{"compound": "5-layer stack of WS2 in AbA BcB CbC BcB CbC stacking", "system": "registry given bottom first, anions in caps", "method": "r2SCAN+rVV10", "cell parameter a (kept at the isolated-layer value) [Å]": 3.173}
{"compound": "Rh atom occupying an Ta site in amorphous Ru50Ta50", "system": "averaged over the different sites", "method": "r2SCAN", "remark": "not checked against measurements; a learned potential made the glass; only 2 sites gave a value; sites were chosen for an easy hop of the host's atom", "dopant–vacancy pair binding energy, adjacent Ta vacancy, positive if attractive [eV]": -0.05, "jump barrier into an adjacent tantalum vacancy [eV]": 1.37}